Calculated properties

When InCdAsS (R3m, #160) is calculated with r²SCAN, the direction-averaged hole mass m_h (harmonic mean) is 0.119 mₑ, the isotropic shear modulus μ (Hill approximation) is 23.51 GPa, the E_VRH is 62.19 GPa, the stiffness matrix element C11 is 96.89 GPa and the stiffness matrix element C12 is 42.06 GPa. When BeHg3S4 (beryllium mercury sulfide) (I-42m, #121) is calculated with rVV10 (remark: doubtful: the gap is so narrow that the bands may be inverted), the direction-averaged hole mass m_h (harmonic mean) is 0.108 mₑ. When InLiSeS (I2_12_12_1, #24) is calculated with PBEsol, the direction-averaged hole mass m_h (harmonic mean) is 0.600 mₑ, the isotropic shear modulus μ (Hill approximation) is 14.95 GPa, the E_VRH is 39.44 GPa, the ν_VRH is 0.319 and the speed of sound (longitudinal, polycrystalline) is 3.739 km/s. We ran PBEsol on CaAl2C2 (calcium aluminum carbide) (P-3m1, #164) and found that its direction-averaged hole mass m_h (harmonic mean) is 0.469 mₑ, its isotropic shear modulus μ (Hill approximation) is 112.5 GPa, its E_VRH is 262.0 GPa, its stiffness matrix element C11 is 305.6 GPa and its stiffness matrix element C12 is 63.91 GPa. When Be2Cd2HgSe5 (beryllium cadmium mercury selenide) (R3m, #160) is calculated with r²SCAN, the direction-averaged hole mass m_h (harmonic mean) is 0.268 mₑ. We ran PBEsol on FeCaOTe (P2_1/m, #11) and found that its direction-averaged hole mass m_h (harmonic mean) is 1.853 mₑ, its isotropic shear modulus μ (Hill approximation) is 29.33 GPa, its E_VRH is 74.96 GPa, its highest Gamma-point phonon wavenumber of the calculated cell is 532.1 cm-1, its ν_VRH is 0.278 and its speed of sound (longitudinal, polycrystalline) is 4.304 km/s. When HgZn2PI3 (Pm, #6) is calculated with TASK, the direction-averaged hole mass m_h (harmonic mean) is 0.508 mₑ. We ran PBEsol on AgCuAl2O4 (P-6m2) (remark: doubtful) and found that its direction-averaged hole mass m_h (harmonic mean) is 6.615 mₑ. We ran PBEsol on AgBC4P4 (P-43m, #215) (remark: doubtful) and found that its direction-averaged hole mass m_h (harmonic mean) is 1.329 mₑ. When Ca3SeTe2 (P-3m1, #164) is calculated with PBEsol+D3(BJ), the direction-averaged hole mass m_h (harmonic mean) is 0.348 mₑ. We ran MS-B86bl on K2PdS2 (Cmc21) (remark: doubtful) and found that its direction-averaged hole mass m_h (harmonic mean) is 1.600 mₑ. We ran PBEsol on Li2YRhO4 (P2/m) (remark: doubtful) and found that its direction-averaged hole mass m_h (harmonic mean) is 2.543 mₑ. When AlGaCdSeS2Te (P1, #1) is calculated with rVV10, the direction-averaged hole mass m_h (harmonic mean) is 0.348 mₑ. We ran LDA on AlB2N2P (I-4m2, #119) and found that its direction-averaged hole mass m_h (harmonic mean) is 0.404 mₑ. We ran r²SCAN on RbFeTe2 (rubidium iron telluride) (C2/c, #15) and found that its direction-averaged hole mass m_h (harmonic mean) is 0.801 mₑ, its highest Gamma-point phonon wavenumber of the calculated cell is 246.2 cm-1 and its maximum site-projected spin moment is 3.409 μ_B. We ran rev-vdW-DF2 on Sr2V2O7 (strontium vanadium oxide) (C2/m, #12) and found that its direction-averaged hole mass m_h (harmonic mean) is 2.873 mₑ. When Pb5SnTe6 (lead tin telluride) (C2/m, #12) is calculated with rev-vdW-DF2, the direction-averaged hole mass m_h (harmonic mean) is 0.132 mₑ, the isotropic shear modulus μ (Hill approximation) is 24.46 GPa, the E_VRH is 60.57 GPa, the ν_VRH is 0.238 and the speed of sound (longitudinal, polycrystalline) is 3.079 km/s. We ran r²SCAN on Mg2CdZn2Te5 (magnesium cadmium zinc telluride) (R3m, #160) and found that its direction-averaged hole mass m_h (harmonic mean) is 0.372 mₑ. We ran r2SCAN+rVV10 on Ga2PbS2Se2 (Cccm, #66) and found that its direction-averaged hole mass m_h (harmonic mean) is 0.525 mₑ. We ran LDA on Cs2InScS4 (cesium indium scandium sulfide) (P-3m1, #164) (remark: doubtful) and found that its direction-averaged hole mass m_h (harmonic mean) is 0.634 mₑ. We ran LDA on Zn2As3Br (C2/c, #15) and found that its direction-averaged hole mass m_h (harmonic mean) is 0.541 mₑ, its isotropic shear modulus μ (Hill approximation) is 29.70 GPa, its E_VRH is 76.13 GPa, its ν_VRH is 0.282 and its speed of sound (longitudinal, polycrystalline) is 4.146 km/s. When TlPbGaCl6 (P3) is calculated with MGGAC, the direction-averaged hole mass m_h (harmonic mean) is 2.714 mₑ. When AgSr2O2I (R-3m, #166) is calculated with r²SCAN, the direction-averaged hole mass m_h (harmonic mean) is 0.729 mₑ. When TaCsTeO6 (P312, #149) is calculated with PBEsol, the direction-averaged hole mass m_h (harmonic mean) is 1.767 mₑ, the isotropic shear modulus μ (Hill approximation) is 21.54 GPa, the E_VRH is 56.77 GPa, the stiffness matrix element C11 is 148.8 GPa and the stiffness matrix element C12 is 85.32 GPa. When SrPbHf2O6 (strontium lead hafnium oxide) (Imm2, #44) is calculated with HLE17, the direction-averaged hole mass m_h (harmonic mean) is 2.256 mₑ. We ran r²SCAN on CaPbTi2O6 (calcium lead titanium oxide) (Pmm2, #25) (remark: doubtful) and found that its direction-averaged hole mass m_h (harmonic mean) is 1.378 mₑ. We ran r²SCAN on Mg3Hg3Se5Te (P3m1, #156) and found that its direction-averaged hole mass m_h (harmonic mean) is 0.171 mₑ. We ran r2SCAN+rVV10 on NaAg3ZrS4 (sodium silver zirconium sulfide) (P-43m, #215) and found that its direction-averaged hole mass m_h (harmonic mean) is 0.747 mₑ. We ran r²SCAN on Tl2TeS4 (I4/m, #87) (remark: doubtful) and found that its direction-averaged hole mass m_h (harmonic mean) is 2.033 mₑ. We ran SCAN+rVV10 on SrBi2ZrO6 (strontium bismuth zirconium oxide) (R-3, #148) (remark: doubtful) and found that its direction-averaged hole mass m_h (harmonic mean) is 1.161 mₑ. We ran MS-PBEl on SrAs2Se4 (P1) and found that its direction-averaged hole mass m_h (harmonic mean) is 1.011 mₑ. When ordered MoSe1.5Te0.5 (P-6m2, #187) is calculated with SCAN+rVV10, the direction-averaged hole mass m_h (harmonic mean) is 0.674 mₑ.